Au2AgSb (P-6m2)
functional: DFT-PBE
V/N: 20 Å³ per atom

B2 Si1 V5 (I4/mcm), (001) biaxial strain, ε = +2%
functional: WC
DOS within ~0.4 eV of E_F: 0.516 states/eV per atom